Computed values

| Formula | Symmetry | Theory | Formation energy from exact exchange plus RPA correlation (EXX+RPA) [eV atom⁻¹] | RPA atomization energy per atom [eV atom⁻¹] |
|---|---|---|---|---|
| ScPt3Al | Cmmm, no. 65 | the RPA on formation and cohesion (on r²SCAN's orbitals) | -1.10 | 5.88 |